HSE06 predicts that La2MgO4 (space group Pbam) has a calculated minimum direct band gap of 3.97 eV, a crystal density of 5.99 g/cm3 and a decomposition energy (negative if stable) of 202 meV atom⁻¹.
r2SCAN+rVV10 gives AlMoSb11As11Te36 (space group No. 1) a maximum local magnetic moment of 2.14 μ_B, a magnetization of 0.00 T and an energy by which FM order is favored over the best competing order of -4 meV per magnetic atom.
PBEsol gives the (10-1) surface of Y2GaSn (space group P21/m) a work function of 2.84 eV.
HSE06 predicts that Ni2Cu3Al3 (space group No. 224) has a calculated E_gap of 0.00 eV.
r2SCAN+rVV10 predicts that Ti2SiTe6 (space group P-31m) has a net magnetization of 0.00 μB/atom.
RPBE gives the (110) surface plane of Ta3Au4 (space group No. 139) (slab: large) a RPBE adsorption energy of O of -2.48 eV.
optB88-vdW predicts that TeSeO4 (space group No. 4) has a calculated E_gap of 2.85 eV.
r2SCANh predicts that Mn2InTaO6 (space group No. 146) has a calculated E_gap of 3.33 eV.
r2SCAN predicts that NiTi2Mo7S18 (space group No. 8) has a shear modulus μ of 31 GPa and a Young's modulus of 78 GPa.
r2SCAN predicts that the (102) surface plane of BaZn(CN2)2 (space group No. 122) has a surface energy γ of 0.59 J/m².
r2SCAN gives Co9PtAl5Te2 (space group No. 107) a crystal density of 7.99 g/cm3, a decomposition energy (negative if stable) of 165 meV atom⁻¹, a cohesive energy Ec of 4.41 eV/atom and an electronic DOS g(EF) of 0.34 per eV per atom.
r2SCAN predicts that the (001) surface plane of ZrW3Zn (space group No. 99) has a surface energy γ of 1.57 J/m².
HSE06 predicts that Sr3SbAs (space group Pnma) has a calculated E_gap of 1.47 eV.
r2SCAN (on a learned potential's structures, which DFT didn't relax again where its forces were small, with any size correction from that potential's own relaxations) predicts that LuY3Ti4O14 (space group No. 166) (ion: O, by: vacancy, directions: 3) has a 3D percolation barrier for vacancy-mediated O migration of 0.69 eV.
r2SCAN gives Sc2Ir3Al9 (space group No. 63) a formation energy of -0.90 eV/atom.
r2SCAN+rVV10 gives GaTeI (space group No. 62) a shear modulus μ of 10.9 GPa and a Young's modulus of 27.4 GPa.